gas-phase dissociative ionization e⁻ + ScCl2(NMe2) → ScCl(NMe2)⁺ + Cl + 2 e⁻; PBE0-D3(BJ)//ωB97X-D3(BJ) (remark: not checked against measurements); reaction threshold energy from thermochemistry at 0 K 11.32 eV
the gas-phase dissociative ionization e⁻ + As(NH2)(OtBu)2 → As(OtBu)2 + NH2⁺ + 2 e⁻; PBE0-D3(BJ)//ωB97X-D3(BJ) (remark: not checked against measurements); reaction threshold energy from thermochemistry at 0 K 14.09 eV
gas-phase dissociative electron attachment e⁻ + GeMe3(O2CH) → GeMe3⁻ + O2CH; CCSD(T)//ωB97X-D3(BJ) (remark: not checked against measurements); reaction threshold energy from thermochemistry at 0 K 3.49 eV
gas-phase dissociative ionization e⁻ + RhCp(NCMe) → RhCp + MeCN⁺ + 2 e⁻, NCMe: acetonitrile; r²SCAN-D4//ωB97X-D3(BJ) (remark: not checked against measurements); reaction threshold energy from thermochemistry at 0 K 13.59 eV
the gas-phase ion-pair formation e⁻ + Hf(NMe2)3(O2CH) → Hf(NMe2)3⁺ + O2CH⁻ + e⁻; ωB97M-V//ωB97X-D3(BJ) (remark: not checked against measurements); reaction threshold energy from thermochemistry at 0 K 7.78 eV
gas-phase dissociative ionization e⁻ + MnCp(CO)2(NCMe) → MnCp(CO)2⁺ + MeCN + 2 e⁻, NCMe: acetonitrile; PBE0-D3(BJ)//ωB97X-D3(BJ) (remark: not checked against measurements; a ground state's spin is unsure); reaction threshold energy from thermochemistry at 0 K 7.81 eV
the gas-phase dissociative electron attachment e⁻ + AlF3(thf) → AlF2(thf)⁻ (as loosely held pieces) + F, thf: tetrahydrofuran; CCSD(T)//ωB97X-D3(BJ) (remark: not checked against measurements); reaction threshold energy from thermochemistry at 0 K 6.01 eV
gas-phase dissociative ionization e⁻ + FeCpEt(CO)2 → FeEt(CO)2⁺ + Cp + 2 e⁻; ωB97M-V//ωB97X-D3(BJ) (remark: not checked against measurements); reaction threshold energy from thermochemistry at 0 K 10.05 eV
the gas-phase dissociative ionization e⁻ + Nb(O)Et3 → NbEt3⁺ + O + 2 e⁻; ωB97M-V//ωB97X-D3(BJ) (remark: not checked against measurements); reaction threshold energy from thermochemistry at 0 K 13.19 eV
gas-phase ion-pair formation e⁻ + Zr(NMe2) → Zr⁻ + NMe2⁺ (rearranged) + e⁻; r²SCAN-D4//ωB97X-D3(BJ) (remark: not checked against measurements; a ground state's spin is unsure; an atom's spin-orbit lowering may be too small); reaction threshold energy from thermochemistry at 0 K 8.73 eV
gas-phase ion-pair formation e⁻ + HfF(NMe2)3 → HfF(NMe2)2⁻ + NMe2⁺ (rearranged) + e⁻; r²SCAN-D4//ωB97X-D3(BJ) (remark: not checked against measurements); reaction threshold energy from thermochemistry at 0 K 9.58 eV
the gas-phase dissociative ionization e⁻ + AlCl2(Me-amd) → AlCl2⁺ + Me-amd + 2 e⁻, Me-amd: N,N'-dimethylacetamidinato; CCSD(T)//ωB97X-D3(BJ) (remark: not checked against measurements); reaction threshold energy from thermochemistry at 0 K 13.21 eV